Relaxed structures from a DFT study of these cases:
- Cu on Si's site with added H near the interface of SiO2 on Si(001)
- Cu on Si's site near the interface of SiO2 on Si(001)

They can include metastable forms and reference structures, such as a clean host or a free molecule. Learned potentials proposed many of the starting structures, and made any amorphous part.

A periodic cell (CuH6O86Si165, charge -1), relaxed in r2SCAN:
258
Lattice="12.1738 0 0 0 12.1738 0 -0.3008 0.1299 29.8115" pbc="T T T"
O 0.975 8.326 -0.001
O 5.981 6.07 0.101
Si 9.366 11.249 0.108
O 3.821 1.389 0.205
Si 2.471 8.948 0.405
Si 2.271 0.923 0.538
O 10.427 10.092 0.477
Si 4.494 5.551 0.642
Si 11.735 7.677 0.634
Si 7.122 10.564 0.628
Si 5.299 1.921 0.697
Si 11.918 3.91 0.731
Si 7.469 6.615 0.676
Si 9.57 3.286 0.893
O 9.881 0.312 0.999
Si 2.33 10.982 1.679
Si 3.527 7.339 1.826
Si 6.122 0.078 1.923
Si 1.126 2.434 1.946
Si 7.212 8.588 1.935
Si 10.915 9.432 1.924
Si 8.422 4.964 2.038
Si 12.109 5.869 1.985
Si 4.832 3.735 2.071
Si 9.669 1.394 2.215
Si 4.18 11.56 3.145
Si 5.334 8.008 3.245
Si 0.522 10.415 3.164
Si 2.928 3.141 3.315
Si 1.772 6.64 3.263
Si 9.048 9.094 3.334
Si 7.813 0.688 3.432
Si 11.591 1.779 3.443
Si 6.652 4.281 3.415
Si 10.255 5.554 3.39
Si 1.13 8.548 4.547
Si 3.553 1.22 4.561
Si 6 6.176 4.648
Si 4.755 9.805 4.63
Si 10.886 3.673 4.691
Si 2.371 4.915 4.726
Si 8.446 10.964 4.674
Si -0.045 12.108 4.721
Si 7.213 2.477 4.792
Si 9.657 7.344 4.765
Si 1.784 0.608 6.012
Si 5.338 1.829 6.024
Si 0.525 4.304 6.05
Si 4.208 5.524 6.045
Si 11.527 7.973 6.026
Si 2.936 9.155 5.977
Si 6.594 10.373 6.014
Si 9.077 3.066 6.079
Si 7.807 6.735 6.067
Si 10.265 11.562 6.051
Si 9.677 1.23 7.414
Si 1.145 2.447 7.367
Si 4.782 3.668 7.386
Si 8.444 4.895 7.412
Si -0.07 6.135 7.395
Si 3.571 7.35 7.383
Si 7.198 8.564 7.41
Si 10.879 9.762 7.421
Si 2.362 10.971 7.379
Si 5.984 12.193 7.393
Si 7.824 0.638 8.748
Si 2.958 3.058 8.737
Si 11.504 1.869 8.761
Si 6.618 4.259 8.752
Si 10.275 5.525 8.76
Si 1.757 6.722 8.752
Si 5.389 7.932 8.779
Si 9.033 9.155 8.768
Si 0.532 10.412 8.752
Si 4.169 11.562 8.762
Si -0.071 0.062 10.134
Si 3.558 1.233 10.109
Si 7.245 2.461 10.132
Si 10.928 3.714 10.133
Si 2.383 4.877 10.1
Si 6.009 6.074 10.122
Si 9.617 7.317 10.126
Si 1.116 8.564 10.072
Si 4.758 9.746 10.138
Si 8.423 10.994 10.116
Si 11.457 7.962 11.425
Si 1.746 0.657 11.521
Si 5.397 1.834 11.457
Si 9.086 3.121 11.481
Si 0.594 4.341 11.515
Si 4.199 5.45 11.49
Si 7.816 6.676 11.522
Si 2.922 9.075 11.471
Si 6.589 10.374 11.476
Si 10.249 11.639 11.465
Si 9.691 1.312 12.836
Si 0.12 6.272 12.796
Si 3.388 7.184 12.823
Si 7.11 8.514 12.811
Si 10.801 9.776 12.768
Si 2.289 10.913 12.792
Si 5.98 12.205 12.836
Si 1.218 2.517 12.923
Si 4.827 3.621 12.867
Si 8.525 4.894 12.941
Si 8.949 9.18 14.116
Si 0.451 10.286 14.146
Si 4.118 11.508 14.132
Si 7.825 0.743 14.154
Si 11.513 1.925 14.229
Si 10.492 5.607 14.196
Si 5.243 7.894 14.164
Si 6.623 4.225 14.282
Si 3.08 3.037 14.354
Cu 1.753 6.679 14.361
Si 8.341 11.051 15.421
Si -0.127 12.152 15.433
Si 5.973 6.139 15.504
Si 9.751 7.445 15.467
Si 3.581 1.068 15.618
Si 10.99 3.769 15.63
Si 2.616 4.962 15.639
Si 0.943 8.453 15.571
Si 4.708 9.725 15.55
Si 7.177 2.386 15.752
Si 7.953 6.597 16.637
Si 10.226 11.473 16.738
Si 1.762 0.078 16.817
Si 2.737 9.304 16.817
Si 6.403 10.892 16.754
Si 8.938 3.574 16.866
Si 0.77 4.364 16.938
Si 5.535 1.027 16.982
Si 11.236 8.563 16.97
O 8.316 5.074 17.124
Si 4.389 5.492 17.112
O 2.298 10.795 17.349
O 10.639 10.023 17.389
O 0.406 5.796 17.632
H 9.939 0.252 17.845
H 5.001 4.368 17.888
O 7.81 7.604 17.918
O 1.267 0.773 18.208
O 1.048 3.378 18.23
O 3.04 8.372 18.154
O 6.881 10.153 18.16
O 9.277 3.12 18.411
O 11.332 7.874 18.454
Si 4.144 7.284 18.66
Si 7.011 8.675 18.813
Si 11.716 6.367 18.857
Si 1.592 2.104 19.047
O 10.371 5.499 19.028
O 5.511 8.106 19.006
Si 4.616 1.338 19.186
O 3.206 2.182 19.25
Si 9.684 4.158 19.593
O 4.345 12.016 19.809
O 5.631 2.128 20.183
O 0.434 6.335 20.19
O 3.708 6.723 20.156
O 7.831 8.82 20.201
O 8.395 4.615 20.433
O 0.799 1.979 20.462
O 10.764 3.423 20.514
H 2.141 11.002 20.582
O 6.069 5.724 20.8
Si 3.471 11.389 21.044
O 10.6 0.875 21.143
O 8.01 1.479 21.077
H 2.416 7.96 21.117
O 8.721 11.15 21.12
Si 11.548 2.202 21.185
Si 4.705 6.361 21.396
Si 6.554 2.029 21.502
Si 7.268 4.919 21.52
Si 8.126 9.701 21.521
Si 9.117 0.445 21.642
Si 0.552 6.932 21.675
O 4.212 10.101 21.688
O 1.739 8.02 21.802
O 6.719 3.516 22.124
O 11.333 7.641 22.072
O 3.348 0.35 22.202
O 5.075 7.699 22.216
O 4.011 5.245 22.338
O 6.732 9.826 22.324
O 9.204 9.035 22.507
O 5.868 1.069 22.628
O 0.783 5.657 22.649
Si 5.244 9.261 22.589
O 11.784 2.646 22.727
O 7.782 5.833 22.759
Si 4.343 1.131 23.199
O 3.906 2.681 23.175
O 9.98 4.578 23.208
Si 10.393 8.237 23.223
O 9.027 0.528 23.261
Si 3.884 4.228 23.587
Si 11.006 3.508 23.853
Si 8.956 5.651 23.856
O 9.731 7.044 24.109
Si 1.081 5.293 24.183
O 11.284 9.153 24.228
O 4.99 9.433 24.192
O 2.464 4.492 24.303
O 11.298 0.234 24.459
Si 9.847 0.931 24.584
O 4.252 0.446 24.675
O 10.094 2.519 24.748
O -0.086 4.312 24.749
O 5.05 4.505 24.688
O 1.143 6.658 25.033
O 1.7 11.991 24.958
O 4.807 7.05 25.129
O 8.385 5.11 25.261
Si 5.438 8.505 25.445
O 7.065 8.488 25.602
Si 0.223 12.157 25.603
Si 11.181 9.379 25.837
Si 3.092 12.273 25.751
O 9.063 0.439 25.887
Si 4.948 5.619 25.859
O 9.589 9.427 26.105
O -0.24 10.752 26.302
Si 1.121 7.373 26.478
O 2.264 8.52 26.498
O 0.319 1.319 26.559
O 11.868 8.135 26.637
Si 8.071 9.261 26.619
O 2.916 1.393 26.721
Si 7.751 5.075 26.739
O 3.314 11.003 26.723
O 3.677 5.258 26.77
O 6.282 5.746 26.752
O 7.451 10.748 26.81
O 4.822 8.971 26.875
O 7.459 3.552 27.18
Si 8.278 12.091 27.176
Si 3.327 9.477 27.251
Si 1.564 1.927 27.451
O 1.756 3.548 27.61
O 1.385 6.208 27.594
O 7.274 1.034 27.751
Si 2.479 5.006 27.814
O 8.736 5.876 27.753
O 8.165 8.468 28.023
Si 7.289 2.515 28.4
O 9.325 11.721 28.352
Si 8.74 7.15 28.791
O 3.023 9.381 28.84
O 1.279 1.207 28.876
H -0.159 4.281 29.133
O 5.896 2.61 29.237
H 6.036 10.477 29.195
O 8.567 2.797 29.342
O 3.163 5.152 29.277
O 10.272 7.423 29.318

A periodic cell (CuH6O86Si165, charge -1), relaxed in r2SCAN:
258
Lattice="12.1738 0 0 0 12.1738 0 -0.3008 0.1299 29.8115" pbc="T T T"
O 0.977 8.322 -0.002
O 5.983 6.068 0.095
Si 9.372 11.243 0.112
O 3.822 1.384 0.202
Si 2.473 8.944 0.405
Si 2.272 0.919 0.539
O 10.433 10.087 0.481
Si 4.494 5.549 0.633
Si 11.74 7.672 0.635
Si 7.127 10.561 0.628
Si 5.3 1.917 0.695
Si 11.922 3.908 0.733
Si 7.469 6.618 0.673
Si 9.573 3.284 0.893
O 9.887 0.309 0.999
Si 2.333 10.978 1.678
Si 3.529 7.335 1.824
Si 6.125 0.075 1.921
Si 1.132 2.432 1.947
Si 7.212 8.586 1.935
Si 10.92 9.427 1.927
Si 8.425 4.965 2.036
Si 12.114 5.866 1.986
Si 4.833 3.733 2.066
Si 9.675 1.392 2.215
Si 4.183 11.557 3.144
Si 5.334 8.007 3.244
Si 0.527 10.412 3.165
Si 2.933 3.138 3.317
Si 1.777 6.638 3.264
Si 9.05 9.09 3.332
Si 7.818 0.685 3.429
Si 11.597 1.778 3.444
Si 6.653 4.28 3.412
Si 10.259 5.555 3.39
Si 1.135 8.548 4.548
Si 3.558 1.216 4.563
Si 6.003 6.176 4.644
Si 4.754 9.804 4.629
Si 10.894 3.674 4.688
Si 2.379 4.914 4.726
Si 8.45 10.959 4.67
Si -0.036 12.106 4.722
Si 7.214 2.473 4.789
Si 9.663 7.344 4.766
Si 1.793 0.604 6.019
Si 5.341 1.825 6.029
Si 0.534 4.303 6.05
Si 4.214 5.527 6.045
Si 11.533 7.973 6.028
Si 2.938 9.155 5.981
Si 6.594 10.375 6.007
Si 10.272 11.551 6.045
Si 9.082 3.066 6.068
Si 7.808 6.738 6.063
Si 9.681 1.223 7.392
Si 1.156 2.448 7.368
Si 4.79 3.671 7.385
Si 8.451 4.897 7.398
Si -0.06 6.135 7.395
Si 3.574 7.351 7.387
Si 7.202 8.573 7.402
Si 10.892 9.762 7.43
Si 2.364 10.965 7.392
Si 5.984 12.185 7.401
Si 7.834 0.642 8.735
Si 11.503 1.852 8.737
Si 2.969 3.071 8.742
Si 6.63 4.263 8.743
Si 10.278 5.523 8.745
Si 1.762 6.723 8.76
Si 5.395 7.944 8.772
Si 9.034 9.162 8.761
Si 0.544 10.4 8.781
Si 4.167 11.555 8.782
Si -0.06 0.07 10.138
Si 3.567 1.246 10.114
Si 7.252 2.46 10.121
Si 10.916 3.689 10.093
Si 2.375 4.882 10.114
Si 6.025 6.088 10.1
Si 9.625 7.323 10.104
Si 1.12 8.544 10.111
Si 8.446 11.012 10.109
Si 4.767 9.735 10.165
Si 11.444 7.925 11.433
Si 1.754 0.687 11.525
Si 5.413 1.838 11.457
Si 9.089 3.11 11.464
Si 0.549 4.313 11.477
Si 4.223 5.46 11.464
Si 7.83 6.685 11.497
Si 2.925 9.067 11.521
Si 6.616 10.406 11.466
Si 10.271 11.643 11.478
Si 4.832 3.643 12.839
Si 0.059 6.184 12.78
Si 7.215 8.566 12.773
Si 10.861 9.775 12.768
Si 2.337 10.959 12.788
Si 6.019 0.055 12.853
Si 9.71 1.324 12.851
Si 1.191 2.545 12.934
Si 8.495 4.881 12.907
Si 3.573 7.193 12.882
Si 10.428 5.553 14.144
Si 5.387 8.007 14.13
Si 9.012 9.215 14.116
Si 0.515 10.324 14.123
Si 4.139 11.598 14.144
Si 7.86 0.762 14.191
Si 6.615 4.247 14.249
Cu 1.743 6.868 14.156
Si 11.514 1.922 14.283
Si 3.057 3.17 14.318
Si 6.11 6.231 15.427
Si 9.806 7.431 15.405
Si 2.812 5.303 15.48
Si 4.766 9.801 15.543
Si 8.402 11.068 15.465
Si -0.105 12.131 15.46
Si 3.57 1.188 15.619
Si 1.115 8.548 15.561
Si 10.868 3.758 15.659
Si 7.133 2.421 15.754
O 1.421 5.219 16.347
Si 8.029 6.65 16.621
Si 1.787 0.148 16.817
Si 11.361 8.46 16.843
Si 2.822 9.419 16.845
Si 6.438 10.954 16.763
Si 10.306 11.36 16.803
Si 8.849 3.598 16.883
Si 5.516 1.076 16.988
Si 4.528 5.695 17.035
O 8.296 5.122 17.157
Si 0.306 4.508 17.278
O 10.725 9.874 17.383
O 2.434 10.923 17.381
H 4.953 4.441 17.73
O 7.82 7.696 17.859
H 10.052 0.081 17.964
O 1.233 0.829 18.196
O 1.065 3.42 18.236
O 11.57 7.598 18.216
O 3.126 8.486 18.187
O 6.884 10.224 18.185
O 9.214 3.143 18.424
Si 4.221 7.383 18.669
Si 11.66 6.095 18.792
Si 7.063 8.742 18.813
Si 1.575 2.136 19.061
O 5.58 8.165 19.101
Si 4.602 1.371 19.199
O 10.16 5.597 19.177
O 3.187 2.207 19.262
Si 9.585 4.159 19.638
O 4.344 12.049 19.822
O 0.397 6.163 20.133
O 3.721 6.731 20.107
O 5.611 2.167 20.198
O 7.934 8.86 20.169
O 0.777 1.995 20.468
O 10.758 3.443 20.466
O 8.295 4.481 20.52
H 2.159 10.97 20.555
O 6.034 5.708 20.827
H 2.372 7.862 20.947
Si 3.47 11.388 21.039
O 10.563 0.908 21.147
O 7.979 1.525 21.116
O 8.679 11.194 21.142
Si 11.52 2.228 21.178
Si 4.663 6.356 21.389
Si 6.508 2.038 21.533
Si 8.156 9.713 21.519
Si 7.191 4.888 21.59
Si 0.522 6.856 21.583
O 1.691 7.969 21.622
Si 9.085 0.483 21.664
O 4.246 10.12 21.683
O 11.32 7.585 22.014
O 3.299 0.333 22.207
O 6.614 3.506 22.216
O 5.014 7.687 22.224
O 3.945 5.236 22.311
O 6.754 9.745 22.312
O 9.265 9.079 22.488
O 5.823 1.033 22.616
O 0.789 5.642 22.624
Si 5.246 9.245 22.583
O 11.757 2.675 22.717
O 7.732 5.827 22.795
Si 4.303 1.114 23.197
O 3.875 2.667 23.168
O 9.948 4.579 23.192
Si 10.422 8.218 23.182
O 9.01 0.558 23.283
Si 3.853 4.218 23.568
Si 10.985 3.529 23.851
Si 8.94 5.658 23.858
O 9.721 7.05 24.073
Si 1.073 5.3 24.165
O 11.33 9.109 24.197
O 5 9.431 24.186
O 2.44 4.474 24.3
O 11.293 0.249 24.452
Si 9.846 0.95 24.596
O 4.236 0.437 24.676
O -0.113 4.346 24.739
O 5.03 4.513 24.653
O 10.094 2.537 24.762
O 1.157 6.668 25.008
O 1.692 11.988 24.954
O 4.799 7.051 25.132
O 8.406 5.118 25.276
Si 5.439 8.503 25.443
O 7.065 8.476 25.598
Si 0.215 12.153 25.595
Si 4.94 5.61 25.841
Si 11.19 9.357 25.802
Si 3.08 12.267 25.755
O 9.077 0.453 25.905
O 9.594 9.409 26.049
O -0.248 10.737 26.273
Si 1.126 7.366 26.462
O 2.268 8.512 26.496
O 0.311 1.306 26.564
O 11.87 8.123 26.622
Si 8.087 9.253 26.597
O 2.907 1.387 26.724
Si 7.749 5.065 26.743
O 6.276 5.726 26.733
O 3.301 10.998 26.726
O 3.676 5.236 26.756
O 7.471 10.742 26.793
O 4.825 8.977 26.871
O 7.463 3.539 27.176
Si 8.286 12.085 27.181
Si 3.328 9.471 27.251
Si 1.556 1.918 27.454
O 1.75 3.539 27.612
O 1.385 6.195 27.573
O 7.276 1.021 27.761
Si 2.478 4.997 27.803
O 8.723 5.864 27.768
O 8.196 8.468 28.004
Si 7.291 2.506 28.401
O 9.331 11.709 28.355
Si 8.744 7.15 28.791
O 3.027 9.372 28.84
O 1.274 1.2 28.881
H -0.155 4.281 29.135
O 5.897 2.606 29.234
H 6.047 10.473 29.191
O 8.567 2.794 29.343
O 3.164 5.154 29.265
O 10.276 7.415 29.321

A periodic cell (CuH6O86Si165, net moment 1 μB), relaxed in r2SCAN:
258
Lattice="12.1738 0 0 0 12.1738 0 -0.3008 0.1299 29.8115" pbc="T T T"
O 0.98 8.323 0.001
O 5.986 6.066 0.104
Si 9.372 11.246 0.105
O 3.826 1.384 0.211
Si 2.476 8.947 0.404
Si 2.275 0.921 0.536
O 10.43 10.085 0.475
Si 4.497 5.548 0.639
Si 11.741 7.673 0.63
Si 7.127 10.561 0.625
Si 5.304 1.918 0.698
Si 11.922 3.905 0.731
Si 7.474 6.612 0.672
Si 9.574 3.28 0.89
O 9.89 0.301 1.007
Si 2.335 10.979 1.679
Si 3.531 7.336 1.826
Si 6.127 0.073 1.921
Si 1.129 2.429 1.947
Si 7.215 8.585 1.932
Si 10.918 9.427 1.92
Si 8.426 4.96 2.035
Si 12.114 5.864 1.983
Si 4.835 3.732 2.071
Si 9.674 1.389 2.214
Si 4.186 11.555 3.144
Si 5.338 8.004 3.243
Si 0.526 10.41 3.161
Si 2.932 3.135 3.315
Si 1.777 6.635 3.26
Si 9.051 9.089 3.33
Si 7.817 0.683 3.43
Si 11.595 1.775 3.444
Si 6.656 4.277 3.412
Si 10.259 5.549 3.386
Si 1.135 8.544 4.543
Si 3.558 1.214 4.56
Si 6.004 6.172 4.644
Si 4.762 9.8 4.63
Si 10.89 3.67 4.689
Si 2.374 4.911 4.724
Si 8.451 10.958 4.67
Si -0.04 12.101 4.719
Si 7.218 2.472 4.789
Si 9.661 7.339 4.759
Si 1.789 0.601 6.011
Si 5.344 1.822 6.022
Si 0.529 4.298 6.047
Si 4.213 5.519 6.041
Si 11.53 7.967 6.02
Si 2.94 9.15 5.973
Si 6.603 10.367 6.014
Si 10.269 11.553 6.047
Si 9.081 3.061 6.076
Si 7.811 6.731 6.063
Si 9.679 1.222 7.407
Si 1.148 2.44 7.362
Si 4.788 3.662 7.381
Si 8.446 4.892 7.406
Si -0.066 6.13 7.39
Si 3.577 7.345 7.378
Si 7.21 8.557 7.411
Si 10.884 9.753 7.418
Si 2.366 10.962 7.378
Si 5.992 12.187 7.392
Si 7.831 0.633 8.747
Si 2.964 3.05 8.729
Si 6.623 4.255 8.748
Si 1.762 6.716 8.745
Si 11.505 1.854 8.751
Si 10.279 5.52 8.755
Si 5.395 7.931 8.772
Si 9.045 9.148 8.775
Si 0.535 10.402 8.751
Si 4.172 11.559 8.759
Si -0.07 0.049 10.13
Si 3.562 1.229 10.106
Si 7.248 2.458 10.128
Si 10.915 3.697 10.114
Si 2.387 4.871 10.088
Si 6.018 6.076 10.112
Si 9.631 7.304 10.135
Si 1.124 8.551 10.073
Si 4.773 9.744 10.133
Si 8.433 10.99 10.117
Si 11.483 7.945 11.444
Si 1.746 0.644 11.509
Si 5.399 1.835 11.452
Si 9.086 3.114 11.482
Si 0.594 4.294 11.482
Si 4.204 5.452 11.475
Si 7.819 6.676 11.526
Si 2.927 9.093 11.466
Si 6.595 10.381 11.476
Si 10.257 11.627 11.471
Si 9.691 1.304 12.837
Si 0.091 6.176 12.78
Si 3.428 7.199 12.807
Si 7.122 8.524 12.807
Si 10.812 9.759 12.779
Si 2.298 10.918 12.799
Si 5.983 12.213 12.836
Si 1.205 2.492 12.909
Si 4.836 3.632 12.852
Si 8.516 4.89 12.94
Si 8.953 9.18 14.13
Si 0.464 10.285 14.148
Si 4.115 11.548 14.139
Si 7.822 0.749 14.158
Si 11.507 1.915 14.232
Si 10.477 5.585 14.217
Si 5.258 7.929 14.175
Si 3.063 3.069 14.309
Si 6.616 4.232 14.29
Cu 1.728 6.809 14.318
Si 8.343 11.06 15.426
Si -0.126 12.144 15.439
Si 5.975 6.16 15.499
Si 9.753 7.441 15.476
Si 3.576 1.117 15.629
Si 10.961 3.745 15.645
Si 2.54 4.989 15.591
Si 4.707 9.761 15.557
Si 0.962 8.495 15.65
Si 7.165 2.39 15.756
Si 7.952 6.602 16.652
Si 10.222 11.484 16.748
Si 1.755 0.128 16.821
Si 6.407 10.911 16.765
Si 8.913 3.57 16.887
Si 0.715 4.395 16.941
Si 2.758 9.373 16.866
Si 5.528 1.045 16.995
Si 11.212 8.567 17.004
O 8.294 5.073 17.127
Si 4.327 5.581 17.059
O 10.621 10.031 17.4
O 2.335 10.871 17.377
O 0.364 5.832 17.619
H 9.941 0.272 17.847
H 4.816 4.37 17.788
O 7.823 7.624 17.917
O 1.227 0.837 18.189
O 1.097 3.435 18.216
O 3.05 8.446 18.204
O 6.878 10.164 18.163
O 9.254 3.121 18.427
O 11.302 7.888 18.487
Si 4.135 7.325 18.679
Si 7.021 8.688 18.822
Si 11.688 6.375 18.875
Si 1.593 2.144 19.05
O 10.347 5.501 19.018
O 5.525 8.105 19
Si 4.615 1.345 19.205
O 3.206 2.188 19.246
Si 9.666 4.164 19.607
O 4.343 12.021 19.813
O 5.633 2.139 20.189
O 0.42 6.325 20.194
O 3.705 6.731 20.156
O 7.842 8.833 20.203
O 8.38 4.625 20.44
O 0.796 2.023 20.456
O 10.762 3.442 20.512
H 2.139 11.012 20.583
O 6.057 5.724 20.803
O 10.602 0.892 21.135
O 8.012 1.492 21.079
H 2.409 7.967 21.119
O 8.724 11.163 21.118
Si 3.467 11.394 21.053
Si 11.544 2.221 21.191
Si 4.698 6.365 21.405
Si 6.556 2.035 21.513
Si 7.255 4.926 21.534
Si 8.13 9.716 21.529
Si 9.121 0.457 21.644
Si 0.543 6.935 21.68
O 4.208 10.103 21.689
O 1.72 8.034 21.788
O 6.714 3.521 22.136
O 11.32 7.638 22.069
O 3.347 0.358 22.204
O 5.072 7.707 22.213
O 3.997 5.252 22.341
O 6.729 9.836 22.316
O 9.206 9.05 22.514
O 5.867 1.069 22.629
Si 5.244 9.269 22.593
O 11.779 2.661 22.73
O 0.786 5.664 22.653
O 7.772 5.845 22.766
Si 4.343 1.136 23.206
O 3.91 2.686 23.171
O 9.97 4.584 23.207
Si 10.391 8.241 23.227
O 9.033 0.538 23.261
Si 3.878 4.231 23.592
Si 10.997 3.519 23.86
Si 8.949 5.658 23.861
O 9.724 7.05 24.111
Si 1.08 5.298 24.19
O 11.291 9.151 24.228
O 4.995 9.438 24.195
O 2.456 4.485 24.305
O 11.301 0.243 24.46
Si 9.85 0.937 24.587
O 4.254 0.45 24.679
O 5.046 4.511 24.687
O 10.091 2.526 24.753
O -0.096 4.326 24.753
O 1.15 6.663 25.037
O 1.703 11.995 24.96
O 4.811 7.054 25.129
O 8.38 5.112 25.263
Si 5.442 8.507 25.448
O 7.069 8.488 25.602
Si 0.226 12.162 25.603
Si 11.185 9.381 25.838
Si 3.094 12.277 25.756
O 9.063 0.44 25.886
Si 4.947 5.623 25.86
O 9.593 9.429 26.102
O -0.239 10.756 26.3
Si 1.124 7.377 26.483
O 2.268 8.523 26.504
O 0.32 1.322 26.561
O 11.871 8.139 26.64
Si 8.077 9.261 26.619
O 2.918 1.397 26.725
Si 7.748 5.074 26.741
O 3.317 11.007 26.727
O 3.675 5.264 26.769
O 6.28 5.746 26.756
O 7.455 10.747 26.814
O 4.827 8.975 26.878
O 7.459 3.551 27.182
Si 8.28 12.09 27.176
Si 3.332 9.48 27.253
Si 1.565 1.93 27.451
O 1.756 3.551 27.613
O 1.385 6.211 27.6
O 7.274 1.031 27.754
Si 2.479 5.009 27.814
O 8.736 5.871 27.755
O 8.173 8.468 28.023
Si 7.291 2.512 28.399
O 9.33 11.724 28.352
Si 8.746 7.147 28.788
O 3.031 9.383 28.844
O 1.281 1.21 28.879
H -0.151 4.275 29.134
O 5.901 2.609 29.242
H 6.037 10.473 29.195
O 8.57 2.791 29.343
O 3.165 5.151 29.278
O 10.277 7.417 29.319
